{"formula": "Hf-substituted anatase TiO2 (2 Hf on Ti sites per 8 formula units)", "case": "one SQS supercell relaxed to zero stress, C2/m symmetry", "xc": "HSE06 on r2SCAN+rVV10 geometries", "remark": "not checked against measurements; functionals give different space groups", "theoretical E_g [eV]": 3.71}